Relaxed structures from a DFT study of Ni(iPr-amd)2 adsorbed on Al/Ni-terminated NiAl(110) precovered with 3.0 C2H5 per nm²

They can include metastable forms and reference structures, such as a clean host or a free molecule. Learned potentials proposed many of the starting structures, and made any amorphous part.

A slab (Al56C10H25Ni56), relaxed in rev-vdW-DF2 with the first 56 atoms held:
147
Lattice="14.112 0 0 -4.704 11.6418 0 0 0 25" pbc="T T F"
Ni 0 0 6
Ni 7.056 0 6
Al 4.704 0.832 6
Al 11.76 0.832 6
Ni 2.352 1.663 6
Ni 9.408 1.663 6
Al 0 2.495 6
Al 7.056 2.495 6
Ni 4.704 3.326 6
Ni 11.76 3.326 6
Al 2.352 4.158 6
Al 9.408 4.158 6
Ni 0 4.989 6
Ni 7.056 4.989 6
Al -2.352 5.821 6
Al 4.704 5.821 6
Ni 2.352 6.652 6
Ni 9.408 6.652 6
Al 0 7.484 6
Al 7.056 7.484 6
Ni -2.352 8.316 6
Ni 4.704 8.316 6
Al 2.352 9.147 6
Al 9.408 9.147 6
Ni 0 9.979 6
Ni 7.056 9.979 6
Al -2.352 10.81 6
Al 4.704 10.81 6
Ni 3.528 0 8.037
Ni 10.584 0 8.037
Al 1.176 0.832 8.037
Al 8.232 0.832 8.037
Ni 5.88 1.663 8.037
Ni 12.936 1.663 8.037
Al 3.528 2.495 8.037
Al 10.584 2.495 8.037
Ni 1.176 3.326 8.037
Ni 8.232 3.326 8.037
Al -1.176 4.158 8.037
Al 5.88 4.158 8.037
Ni 3.528 4.989 8.037
Ni 10.584 4.989 8.037
Al 1.176 5.821 8.037
Al 8.232 5.821 8.037
Ni -1.176 6.652 8.037
Ni 5.88 6.652 8.037
Al 3.528 7.484 8.037
Al 10.584 7.484 8.037
Ni 1.176 8.316 8.037
Ni 8.232 8.316 8.037
Al -1.176 9.147 8.037
Al 5.88 9.147 8.037
Ni -3.528 9.979 8.037
Ni 3.528 9.979 8.037
Al 1.176 10.81 8.037
Al 8.232 10.81 8.037
Al 11.79 0.848 10.021
Ni 2.347 1.64 10.025
Ni 9.421 1.697 10.017
Ni 4.715 3.29 10.048
Ni 11.761 3.341 10.037
Al 2.346 4.141 10.049
Ni -0.013 4.986 10.037
Ni 7.059 4.972 10.042
Al 4.686 5.792 10.03
Al 11.759 5.819 10.037
Ni 2.316 6.655 10.039
Ni -2.349 8.307 10.027
Al -2.35 10.79 10.014
Ni -4.683 11.635 10.035
Al 4.725 0.813 10.082
Al 0.002 2.493 10.062
Al 7.068 2.484 10.115
Al 9.39 4.154 10.1
Ni 9.411 6.672 10.063
Al 0.009 7.494 10.099
Al 7.085 7.491 10.104
Ni 4.74 8.305 10.087
Al 2.361 9.125 10.13
Al 9.397 9.139 10.092
Ni 0.037 9.975 10.124
Ni 7.05 9.962 10.117
Al 4.722 10.8 10.063
Ni 2.354 11.596 10.127
Ni 10.683 0.079 11.925
Ni 5.857 6.57 11.934
Ni -1.272 11.587 11.93
Al 8.318 0.861 12.048
Ni 12.955 1.671 11.992
Ni 1.161 3.31 11.991
Ni 3.512 4.943 11.981
Ni 10.623 5.017 11.977
Ni -1.205 6.595 11.973
Ni -3.477 10 11.966
Ni 3.606 9.971 12.038
Ni 5.86 1.644 12.067
Al 3.478 2.481 12.134
Al 5.854 4.141 12.141
Al 1.173 5.77 12.141
Al 8.235 5.821 12.111
Al 3.52 7.394 12.084
Al 8.273 10.842 12.136
Al 1.168 0.834 12.219
Al 10.622 2.513 12.155
Ni 8.245 3.34 12.237
Al -1.173 4.141 12.212
Al 10.627 7.477 12.167
Ni 1.161 8.266 12.217
Ni 8.31 8.339 12.225
Al -1.188 9.106 12.153
Al 5.923 9.068 12.267
Al 1.219 10.786 12.282
H 5.563 1.426 13.903
H 3.851 10.114 13.877
C 5.748 0.31 14.017
C 4.867 9.62 13.983
C 8.053 3.536 14.264
C 1.008 8.418 14.252
C 8.418 8.586 14.256
H 5.461 10.456 14.394
H 0.068 11.631 14.422
H 7.574 4.495 14.519
H 9.342 9.138 14.486
H 0.264 9.182 14.538
H 7.332 2.76 14.558
H 1.982 8.816 14.569
H 7.593 9.246 14.573
H 7.832 0.493 14.716
H 4.088 7.669 14.661
H 10.082 4.164 14.811
H 1.461 6.351 14.846
H -0.276 6.712 14.754
H 9.822 2.412 14.92
H 9.233 6.636 14.851
H 7.458 6.715 14.875
C 0.704 7.135 15.023
C 4.716 8.502 15.025
C 6.845 0.155 15.08
C 9.34 3.393 15.073
C 8.375 7.294 15.07
H 5.687 8.061 15.288
H 2.253 10.75 15.396
H 6.615 0.749 15.981
H 4.254 8.88 15.954
H 0.696 7.332 16.112
H 9.127 3.486 16.155
H 8.404 7.514 16.154

A slab (Al56C10H25Ni56), relaxed in rev-vdW-DF2 with the first 56 atoms held:
147
Lattice="14.112 0 0 -4.704 11.6418 0 0 0 25" pbc="T T F"
Ni 0 0 6
Ni 7.056 0 6
Al 4.704 0.832 6
Al 11.76 0.832 6
Ni 2.352 1.663 6
Ni 9.408 1.663 6
Al 0 2.495 6
Al 7.056 2.495 6
Ni 4.704 3.326 6
Ni 11.76 3.326 6
Al 2.352 4.158 6
Al 9.408 4.158 6
Ni 0 4.989 6
Ni 7.056 4.989 6
Al -2.352 5.821 6
Al 4.704 5.821 6
Ni 2.352 6.652 6
Ni 9.408 6.652 6
Al 0 7.484 6
Al 7.056 7.484 6
Ni -2.352 8.316 6
Ni 4.704 8.316 6
Al 2.352 9.147 6
Al 9.408 9.147 6
Ni 0 9.979 6
Ni 7.056 9.979 6
Al -2.352 10.81 6
Al 4.704 10.81 6
Ni 3.528 0 8.037
Ni 10.584 0 8.037
Al 1.176 0.832 8.037
Al 8.232 0.832 8.037
Ni 5.88 1.663 8.037
Ni 12.936 1.663 8.037
Al 3.528 2.495 8.037
Al 10.584 2.495 8.037
Ni 1.176 3.326 8.037
Ni 8.232 3.326 8.037
Al -1.176 4.158 8.037
Al 5.88 4.158 8.037
Ni 3.528 4.989 8.037
Ni 10.584 4.989 8.037
Al 1.176 5.821 8.037
Al 8.232 5.821 8.037
Ni -1.176 6.652 8.037
Ni 5.88 6.652 8.037
Al 3.528 7.484 8.037
Al 10.584 7.484 8.037
Ni 1.176 8.316 8.037
Ni 8.232 8.316 8.037
Al -1.176 9.147 8.037
Al 5.88 9.147 8.037
Ni -3.528 9.979 8.037
Ni 3.528 9.979 8.037
Al 1.176 10.81 8.037
Al 8.232 10.81 8.037
Ni 9.448 1.663 9.99
Al 2.369 4.154 10.045
Ni -0.008 4.988 10.014
Ni 7.074 4.966 10.02
Al 4.718 5.79 10.027
Ni 9.415 6.625 10.026
Ni 2.345 6.652 9.996
Al -2.347 10.774 10.022
Ni -4.686 11.599 10.038
Al 11.807 0.828 10.067
Al -0.004 2.472 10.06
Al 7.064 2.476 10.071
Ni 4.692 3.26 10.141
Ni 11.784 3.278 10.085
Al 9.429 4.143 10.056
Al 11.758 5.795 10.055
Al 0.007 7.469 10.054
Al 7.077 7.457 10.062
Ni -2.336 8.305 10.069
Ni 4.753 8.302 10.08
Al 2.393 9.142 10.092
Al 9.413 9.11 10.051
Ni 7.035 9.949 10.062
Ni 0.027 9.977 10.122
Al 4.718 10.79 10.065
Ni 2.36 11.606 10.11
Al 4.719 0.8 10.154
Ni 2.397 1.654 10.152
Ni 10.659 0.024 11.933
Ni 1.17 3.393 11.909
Ni 3.562 4.991 11.941
Ni 5.887 6.593 11.945
Ni 8.285 3.337 11.981
Ni 10.59 4.949 11.999
Ni -1.176 6.627 11.973
Ni 1.187 8.29 11.973
Ni 8.259 8.258 11.992
Ni -3.555 9.922 11.982
Ni -1.358 11.561 11.992
Al 1.085 0.868 12.083
Al 8.338 0.867 12.05
Ni 5.981 1.661 12.059
Al -1.168 4.179 12.145
Al 3.512 7.411 12.098
Ni 3.623 9.931 12.054
Al 8.24 10.737 12.09
Ni 12.975 1.646 12.163
Al 10.594 2.479 12.206
Al 5.928 4.146 12.156
Al 1.19 5.829 12.182
Al 8.24 5.795 12.204
Al 10.581 7.407 12.154
Al -1.144 9.075 12.179
Al 5.949 9.059 12.287
Al 1.272 10.772 12.285
Al 3.506 2.509 12.43
C -1.949 10.204 13.808
H 5.704 1.425 13.88
H 3.876 10.046 13.94
C 5.865 0.307 14.008
C -0.29 1.116 14.026
C 4.941 9.679 14.005
H -3.054 10.176 13.967
H -1.696 11.281 13.97
H 0.79 0.86 14.196
H 4.902 0.009 14.446
H 13.319 0.192 14.365
H 5.482 10.572 14.362
C 3.271 2.543 14.474
H 2.211 2.812 14.628
H 7.947 0.507 14.708
H -0.08 3.175 14.759
H 4.385 7.685 14.756
H 3.395 1.525 14.882
H 4.002 4.563 14.88
H -1.652 8.341 14.944
H -0.208 9.358 14.89
C -0.613 2.246 15.012
H 12.424 2.475 15.012
C -1.306 9.387 14.959
C 6.964 0.154 15.065
H 5.234 3.31 15.1
C 4.973 8.565 15.064
C 4.16 3.531 15.232
H 5.999 8.207 15.243
H 2.382 10.745 15.372
H -1.578 9.823 15.935
H 6.725 0.741 15.969
H -0.328 1.959 16.04
H 4.562 8.921 16.025
H 3.957 3.513 16.317

A slab (Al56C26H59N4Ni57), relaxed in rev-vdW-DF2 with the first 56 atoms held:
202
Lattice="14.112 0 0 -4.704 11.6418 0 0 0 27.5" pbc="T T F"
Ni 0 0 6
Ni 7.056 0 6
Al 4.704 0.832 6
Al 11.76 0.832 6
Ni 2.352 1.663 6
Ni 9.408 1.663 6
Al 0 2.495 6
Al 7.056 2.495 6
Ni 4.704 3.326 6
Ni 11.76 3.326 6
Al 2.352 4.158 6
Al 9.408 4.158 6
Ni 0 4.989 6
Ni 7.056 4.989 6
Al -2.352 5.821 6
Al 4.704 5.821 6
Ni 2.352 6.652 6
Ni 9.408 6.652 6
Al 0 7.484 6
Al 7.056 7.484 6
Ni -2.352 8.316 6
Ni 4.704 8.316 6
Al 2.352 9.147 6
Al 9.408 9.147 6
Ni 0 9.979 6
Ni 7.056 9.979 6
Al -2.352 10.81 6
Al 4.704 10.81 6
Ni 3.528 0 8.037
Ni 10.584 0 8.037
Al 1.176 0.832 8.037
Al 8.232 0.832 8.037
Ni 5.88 1.663 8.037
Ni 12.936 1.663 8.037
Al 3.528 2.495 8.037
Al 10.584 2.495 8.037
Ni 1.176 3.326 8.037
Ni 8.232 3.326 8.037
Al -1.176 4.158 8.037
Al 5.88 4.158 8.037
Ni 3.528 4.989 8.037
Ni 10.584 4.989 8.037
Al 1.176 5.821 8.037
Al 8.232 5.821 8.037
Ni -1.176 6.652 8.037
Ni 5.88 6.652 8.037
Al 3.528 7.484 8.037
Al 10.584 7.484 8.037
Ni 1.176 8.316 8.037
Ni 8.232 8.316 8.037
Al -1.176 9.147 8.037
Al 5.88 9.147 8.037
Ni -3.528 9.979 8.037
Ni 3.528 9.979 8.037
Al 1.176 10.81 8.037
Al 8.232 10.81 8.037
Ni 7.095 0.028 10.033
Al 4.728 0.85 10.022
Al 11.745 0.813 10.04
Ni 4.729 3.328 9.998
Ni 11.712 3.303 10.011
Al 2.359 4.153 10.014
Al 11.744 5.783 10.014
Ni 9.375 6.632 10.018
Al 2.376 9.17 10.029
Ni -0.015 9.978 10.04
Ni 7.099 9.951 10.027
Al 4.729 10.832 10.044
Ni 0.038 0.005 10.134
Ni 2.317 1.643 10.098
Ni 9.407 1.658 10.073
Al -0.027 2.479 10.08
Al 7.08 2.502 10.07
Al 9.378 4.12 10.066
Ni 0.02 5.015 10.078
Ni 7.035 5.007 10.058
Al 4.707 5.836 10.075
Al 0.018 7.472 10.099
Al 7.054 7.485 10.116
Ni -2.347 8.318 10.053
Ni 4.702 8.313 10.079
Al 9.412 9.133 10.087
Al -2.345 10.803 10.078
Ni 2.368 6.657 10.161
Ni 3.618 0.08 11.915
Ni 1.208 3.38 11.904
Ni 3.489 4.924 11.926
Ni -1.269 6.567 11.923
Ni 1.277 8.383 11.949
Ni 3.568 10.048 11.944
Ni 10.524 0.096 12.027
Ni 5.933 1.644 11.973
Ni 12.781 1.649 11.97
Ni 10.555 4.923 11.954
Al 10.555 7.402 12.038
Ni -3.516 9.976 12.007
Al 3.578 2.508 12.115
Ni 8.252 3.237 12.061
Al -1.209 4.089 12.084
Al 5.89 4.093 12.148
Al 8.238 5.739 12.116
Ni 5.877 6.595 12.07
Al 5.907 9.253 12.069
Al 1.217 10.817 12.077
Al 8.199 10.831 12.107
Ni 8.256 8.317 12.158
Al -1.12 9.076 12.169
Al 3.588 7.531 12.268
Al 1.149 0.884 12.418
Al 1.172 5.825 12.429
Al 8.185 0.786 12.758
Al 10.544 2.532 12.794
H -3.157 10.031 13.849
H 5.861 6.76 13.9
C -2.043 9.807 13.867
C 4.804 7.172 13.987
C 8.693 7.938 14.113
H -1.611 10.801 14.077
H 9.768 7.78 14.332
C 1.069 1.339 14.432
C 0.639 6.149 14.393
H -0.428 6.438 14.373
H 8.218 6.984 14.387
H 4.977 8.185 14.387
H 11.444 0.246 14.521
H 0.025 1.692 14.474
H 1.669 2.265 14.498
H 11.194 5.729 14.487
H 3.928 5.287 14.632
H 2.905 9.488 14.568
H 1.167 7.056 14.738
H 8.633 10.008 14.795
H 1.001 10.745 14.841
H 4.607 0.485 14.916
N 7.926 0.629 14.855
N 10.474 2.717 14.936
H -2.185 7.872 14.894
H 4.009 2.62 15.01
H 0.301 4.077 15.008
C 4.092 6.303 15.027
H 7.097 9.157 14.991
H 12.552 2.517 15.116
H -1.734 4.6 15.137
C -1.8 8.886 15.073
C 8.191 9.034 15.051
H 4.842 11.032 15.139
C 6.637 0.966 15.342
C 0.846 4.973 15.348
C 11.409 5.062 15.346
H 3.107 6.713 15.286
H -0.721 8.776 15.271
C 5.48 0.021 15.392
Ni 8.529 2.458 15.384
C 10.328 4.044 15.409
H 1.902 4.672 15.401
C 11.737 0.594 15.522
H 6.946 5.683 15.51
C 11.672 2.104 15.645
C 3.177 9.786 15.593
H -3.909 11.156 15.635
C 3.867 11.153 15.633
H 2.415 0.198 15.743
H 12.774 0.279 15.694
C 1.352 0.463 15.652
N 6.681 2.2 15.725
N 9.133 4.217 15.882
H 4.67 6.223 15.966
H 3.888 9.045 15.987
H -2.28 9.277 15.99
C 4.19 2.671 16.095
H 5.823 4.014 16.066
H 9.396 6.268 16.118
H 8.453 8.826 16.11
H 2.286 9.742 16.235
H 11.118 0.104 16.282
H 11.488 5.667 16.26
C 5.65 2.988 16.408
H 0.51 5.201 16.378
H 0.516 11.398 16.432
H 3.578 3.495 16.492
C 7.346 5.862 16.517
H 1.072 0.987 16.587
H 3.84 1.745 16.567
C 8.813 5.467 16.602
H 7.241 6.935 16.736
C 11.783 2.482 17.127
C 4.055 11.557 17.098
H 9.223 0.91 17.191
H 11.997 3.546 17.295
H 6.743 5.315 17.252
H 12.61 1.908 17.573
H 4.688 10.821 17.618
H 3.084 11.591 17.62
H 10.861 2.225 17.67
C 5.918 2.906 17.914
H 6.969 3.126 18.145
C 9.258 5.345 18.063
H 10.338 5.166 18.152
H 5.691 1.893 18.285
H 5.278 3.619 18.456
H 8.734 4.512 18.555
H 9.015 6.272 18.605

A slab (Al56C26H59N4Ni57), relaxed in rev-vdW-DF2 with the first 56 atoms held:
202
Lattice="14.112 0 0 -4.704 11.6418 0 0 0 27.5" pbc="T T F"
Ni 0 0 6
Ni 7.056 0 6
Al 4.704 0.832 6
Al 11.76 0.832 6
Ni 2.352 1.663 6
Ni 9.408 1.663 6
Al 0 2.495 6
Al 7.056 2.495 6
Ni 4.704 3.326 6
Ni 11.76 3.326 6
Al 2.352 4.158 6
Al 9.408 4.158 6
Ni 0 4.989 6
Ni 7.056 4.989 6
Al -2.352 5.821 6
Al 4.704 5.821 6
Ni 2.352 6.652 6
Ni 9.408 6.652 6
Al 0 7.484 6
Al 7.056 7.484 6
Ni -2.352 8.316 6
Ni 4.704 8.316 6
Al 2.352 9.147 6
Al 9.408 9.147 6
Ni 0 9.979 6
Ni 7.056 9.979 6
Al -2.352 10.81 6
Al 4.704 10.81 6
Ni 3.528 0 8.037
Ni 10.584 0 8.037
Al 1.176 0.832 8.037
Al 8.232 0.832 8.037
Ni 5.88 1.663 8.037
Ni 12.936 1.663 8.037
Al 3.528 2.495 8.037
Al 10.584 2.495 8.037
Ni 1.176 3.326 8.037
Ni 8.232 3.326 8.037
Al -1.176 4.158 8.037
Al 5.88 4.158 8.037
Ni 3.528 4.989 8.037
Ni 10.584 4.989 8.037
Al 1.176 5.821 8.037
Al 8.232 5.821 8.037
Ni -1.176 6.652 8.037
Ni 5.88 6.652 8.037
Al 3.528 7.484 8.037
Al 10.584 7.484 8.037
Ni 1.176 8.316 8.037
Ni 8.232 8.316 8.037
Al -1.176 9.147 8.037
Al 5.88 9.147 8.037
Ni -3.528 9.979 8.037
Ni 3.528 9.979 8.037
Al 1.176 10.81 8.037
Al 8.232 10.81 8.037
Ni 0.055 0.057 10.039
Al 4.683 0.827 10.014
Ni 0.031 5.012 10.003
Ni 9.463 6.683 10.044
Al 7.051 7.467 10.019
Al 2.334 9.111 10.039
Al 9.426 9.163 10.039
Ni 0.011 9.968 10.007
Ni 7.025 9.961 10.032
Al -2.332 10.816 10.037
Ni 2.333 11.618 9.999
Al 11.739 0.82 10.093
Ni 2.32 1.661 10.092
Al 0.009 2.533 10.063
Al 7.061 2.482 10.058
Ni 4.719 3.332 10.066
Ni 11.726 3.316 10.088
Al 9.379 4.143 10.114
Al 2.36 4.162 10.056
Ni 7.008 4.965 10.06
Al -2.313 5.827 10.05
Al 4.678 5.821 10.075
Ni 2.34 6.631 10.055
Al 0.013 7.483 10.059
Ni -2.358 8.295 10.084
Ni 4.699 8.325 10.086
Al 4.703 10.815 10.081
Ni 9.444 1.694 10.219
Ni 3.534 0.007 11.949
Ni 5.807 1.576 11.914
Ni 12.983 1.684 11.931
Ni 10.65 5.056 11.92
Ni 8.214 8.318 11.879
Ni 3.424 9.909 11.936
Ni -3.477 10.03 11.912
Ni 1.206 3.417 11.993
Ni 3.467 4.988 12.02
Al 8.251 5.856 12.026
Ni -1.093 6.665 11.989
Ni 5.887 6.664 11.953
Ni 1.168 8.255 12.013
Al 8.275 10.828 11.999
Al 8.162 0.757 12.087
Al 3.522 2.503 12.136
Ni 8.106 3.273 12.074
Al -1.113 4.192 12.107
Al -1.139 9.156 12.134
Ni 5.856 11.6 12.086
Al 3.511 7.443 12.2
Al 1.152 10.766 12.152
Al 5.832 4.178 12.285
Al 5.902 9.115 12.251
Al 10.617 2.498 12.444
Al 10.605 7.503 12.425
Al 1.185 0.88 12.552
Al 1.172 5.873 12.846
H 8.164 3.48 13.944
C 7.05 3.667 14.002
C 5.809 10.281 13.994
H 5.665 11.403 13.961
H -1.411 6.192 14.349
C 10.298 7.94 14.413
H 4.853 9.948 14.437
C 10.701 2.909 14.467
H 7.021 4.667 14.469
H 5.812 6.84 14.546
H 9.826 8.934 14.479
H 7.938 10.378 14.535
C 1.091 0.558 14.583
H 6.741 1.591 14.604
H 1.807 3.232 14.607
H 10.22 3.898 14.567
H 11.77 3.075 14.685
H -3.605 11.101 14.7
H -0.839 11.303 14.736
H 13.053 0.884 14.844
H 8.451 6.85 14.802
H -2.806 8.051 14.839
C 6.478 2.603 14.948
C 6.988 9.979 14.929
H 0.917 11.132 14.909
H 2.043 0.909 15.018
H 5.378 2.62 15
N 1.222 5.862 15.036
H -0.557 8.996 15.016
H 9.909 5.906 15.138
H 7.142 8.899 15.058
H 9.105 1.577 15.202
H 3.498 3.319 15.152
H 4.941 4.796 15.25
C 9.477 6.918 15.199
C -0.105 1.166 15.316
H -0.076 2.265 15.296
H -0.129 4.261 15.313
C 2.476 3.656 15.369
C 2.392 5.143 15.351
C -1.216 6.101 15.431
C -0.042 11.021 15.44
C 10.112 1.926 15.483
H 10.746 1.033 15.59
C 5.634 6.78 15.635
C 0.019 5.28 15.72
N 3.319 5.994 15.671
H -1.097 7.106 15.847
H -2.096 5.629 15.892
Ni 2.154 7.439 15.928
H 5.189 7.738 15.935
C -0.237 9.573 15.904
H 6.847 10.426 15.93
H 6.867 2.727 15.976
C 4.705 5.614 15.952
H 6.604 6.66 16.138
H 4.646 0.1 16.271
H 9.399 7.183 16.271
N 1.012 8.939 16.328
H -0.154 0.852 16.376
H 2.185 3.253 16.353
H 10.03 2.382 16.487
H -2.302 9.838 16.526
C -1.353 9.481 16.956
N 3.037 8.723 17.052
C 1.922 9.472 17.128
C 0.209 5.196 17.239
H -1.5 8.45 17.307
C 4.858 5.065 17.375
H 5.185 10.253 17.437
H 4.231 4.174 17.527
H 1.083 4.603 17.541
H 5.906 4.777 17.549
H 2.311 11.555 17.477
H -0.682 4.737 17.694
H 0.328 6.21 17.655
H 4.708 7.814 17.8
H -1.127 10.104 17.835
C 1.775 10.719 17.956
H 4.575 5.81 18.131
C 3.997 8.573 18.148
H 0.726 11.002 18.075
C 4.841 9.834 18.393
H 4.293 10.619 18.932
H 5.726 9.575 18.995
H 2.206 10.579 18.954
H 2.804 7.099 19.217
C 3.365 8.021 19.433
H 2.667 8.737 19.893
H 4.142 7.787 20.178

A slab (Al56C26H59N4Ni57), relaxed in rev-vdW-DF2 with the first 56 atoms held:
202
Lattice="14.112 0 0 -4.704 11.6418 0 0 0 27.5" pbc="T T F"
Ni 0 0 6
Ni 7.056 0 6
Al 4.704 0.832 6
Al 11.76 0.832 6
Ni 2.352 1.663 6
Ni 9.408 1.663 6
Al 0 2.495 6
Al 7.056 2.495 6
Ni 4.704 3.326 6
Ni 11.76 3.326 6
Al 2.352 4.158 6
Al 9.408 4.158 6
Ni 0 4.989 6
Ni 7.056 4.989 6
Al -2.352 5.821 6
Al 4.704 5.821 6
Ni 2.352 6.652 6
Ni 9.408 6.652 6
Al 0 7.484 6
Al 7.056 7.484 6
Ni -2.352 8.316 6
Ni 4.704 8.316 6
Al 2.352 9.147 6
Al 9.408 9.147 6
Ni 0 9.979 6
Ni 7.056 9.979 6
Al -2.352 10.81 6
Al 4.704 10.81 6
Ni 3.528 0 8.037
Ni 10.584 0 8.037
Al 1.176 0.832 8.037
Al 8.232 0.832 8.037
Ni 5.88 1.663 8.037
Ni 12.936 1.663 8.037
Al 3.528 2.495 8.037
Al 10.584 2.495 8.037
Ni 1.176 3.326 8.037
Ni 8.232 3.326 8.037
Al -1.176 4.158 8.037
Al 5.88 4.158 8.037
Ni 3.528 4.989 8.037
Ni 10.584 4.989 8.037
Al 1.176 5.821 8.037
Al 8.232 5.821 8.037
Ni -1.176 6.652 8.037
Ni 5.88 6.652 8.037
Al 3.528 7.484 8.037
Al 10.584 7.484 8.037
Ni 1.176 8.316 8.037
Ni 8.232 8.316 8.037
Al -1.176 9.147 8.037
Al 5.88 9.147 8.037
Ni -3.528 9.979 8.037
Ni 3.528 9.979 8.037
Al 1.176 10.81 8.037
Al 8.232 10.81 8.037
Ni 7.093 0.03 10.028
Al 11.742 0.815 10.041
Al 4.731 0.853 10.027
Ni 4.73 3.328 9.998
Ni 11.711 3.304 10.009
Al 2.358 4.153 10.01
Al 11.741 5.784 10.018
Ni 9.374 6.633 10.019
Al 2.374 9.173 10.027
Ni -0.018 9.981 10.042
Ni 7.099 9.954 10.027
Al 4.729 10.838 10.043
Ni 0.034 0.005 10.137
Ni 2.318 1.645 10.103
Ni 9.407 1.66 10.066
Al -0.029 2.478 10.085
Al 7.08 2.501 10.072
Al 9.377 4.12 10.071
Ni 0.015 5.016 10.082
Ni 7.034 5.009 10.058
Al 4.705 5.838 10.07
Al 0.012 7.472 10.102
Al 7.056 7.488 10.12
Ni -2.351 8.32 10.057
Ni 4.705 8.322 10.069
Al 9.409 9.133 10.092
Al -2.347 10.805 10.08
Ni 2.363 6.659 10.155
Ni 3.619 0.083 11.919
Ni 1.213 3.389 11.902
Ni 3.486 4.924 11.923
Ni -1.276 6.566 11.933
Ni 1.274 8.391 11.946
Ni 3.567 10.059 11.94
Ni 10.518 0.101 12.033
Ni 5.947 1.644 11.989
Ni 12.767 1.65 11.975
Ni 10.551 4.922 11.963
Al 10.551 7.405 12.041
Ni -3.522 9.983 12.013
Al 3.587 2.508 12.124
Ni 8.249 3.226 12.069
Al -1.216 4.086 12.088
Al 5.891 4.091 12.139
Al 8.236 5.737 12.114
Ni 5.873 6.588 12.063
Al 5.904 9.255 12.067
Al 1.218 10.824 12.075
Al 8.195 10.833 12.114
Al 3.586 7.546 12.228
Ni 8.251 8.323 12.176
Al -1.127 9.082 12.171
Al 1.147 0.891 12.409
Al 1.172 5.827 12.412
Al 8.186 0.772 12.81
Al 10.535 2.536 12.822
H -3.16 10.061 13.849
H 5.803 6.68 13.902
C 4.795 7.196 13.946
C -2.047 9.826 13.869
C 8.665 7.963 14.141
H -1.604 10.817 14.073
C 0.556 6.181 14.35
H -0.518 6.446 14.284
H 5.046 8.194 14.339
C 1.094 1.408 14.41
H 1.665 2.355 14.43
H 8.187 7.008 14.404
H 9.739 7.804 14.363
H 11.576 0.328 14.535
H 0.041 1.728 14.479
H 11.015 5.773 14.507
H 3.688 5.428 14.556
H 3.031 9.41 14.557
H 1.046 7.11 14.693
H 1.025 10.687 14.714
N 7.993 0.533 14.906
H -2.221 7.902 14.912
H 8.648 10.018 14.877
N 10.461 2.73 14.97
H 0.224 4.125 15.013
C 3.953 6.418 14.96
H 7.076 9.217 14.986
C -1.818 8.911 15.083
C 8.162 9.053 15.086
H 4.954 10.971 15.103
H 4.647 0.37 15.193
H 12.55 2.644 15.151
H 4.944 3.715 15.168
H -1.865 4.739 15.225
H 6.842 5.324 15.209
H 3.009 6.935 15.177
C 0.746 5.037 15.347
H -0.742 8.784 15.282
C 10.23 4.048 15.437
C 11.241 5.137 15.387
C 11.83 0.679 15.546
C 6.718 0.786 15.479
Ni 8.541 2.35 15.486
H 1.804 4.752 15.452
C 0.864 11.476 15.459
C 1.45 0.581 15.646
H 3.954 2.303 15.582
C 3.312 9.694 15.584
C 3.994 11.06 15.635
H 2.527 0.36 15.708
H 12.875 0.406 15.743
C 11.691 2.184 15.676
H -3.773 11.251 15.674
N 9.023 4.132 15.902
H 4.478 6.273 15.921
N 6.762 1.96 16.02
C 4.566 3.113 16.004
H 4.025 8.952 15.968
H -2.292 9.317 15.996
H 8.371 8.805 16.148
C 7.084 5.666 16.226
H 9.155 6.18 16.226
H 2.425 9.642 16.23
H 11.213 0.154 16.283
H 11.24 5.76 16.293
H 6.921 6.752 16.272
H 0.368 5.292 16.356
H 0.72 10.997 16.44
H 1.183 1.12 16.575
H 3.907 3.743 16.621
C 8.534 5.34 16.579
C 5.717 2.578 16.851
H 6.378 5.202 16.923
C 4.227 11.418 17.108
H 9.354 0.785 17.227
C 11.774 2.563 17.16
H 6.225 3.431 17.318
H 11.909 3.64 17.332
H 12.638 2.048 17.607
H 4.912 10.688 17.567
H 4.542 0.903 17.667
H 10.87 2.24 17.7
H 3.28 11.385 17.671
C 5.234 1.687 18.001
C 8.731 5.183 18.089
H 9.793 5.056 18.346
H 6.08 1.219 18.526
H 8.184 4.3 18.455
H 8.347 6.07 18.614
H 4.691 2.314 18.723
